- ordered In0.5Ga0.25Al0.25P0.5As0.5 (Pm), Pm configuration, 46% heteroatomic pairs: DFT (PBE) energy relative to the Pm order with 62% unlike pairs 20.18 meV/atom